DFT results

- on Ir(100), the step Ir(cyclo-CCHCHCHCH)(a) → Ir(a) + cyclo-CCHCHCHCH(a): rev-vdW-DF2 Ir-C distance in the transition state (breaking bond) 2.82 Å, magnitude of the transition state's imaginary frequency (rigid slab) 64 cm-1, net Bader charge on the adsorbate in the transition state -0.31 e, zero-point correction to the forward barrier -0.02 eV